MS0 run on AgInSeTe (space group #4) (remark: doubtful: it includes the strain energy of another functional's geometry) finished: energy of mixing from AgInTe2 and AgInSe2 in the P21 structure = 10.30 meV/atom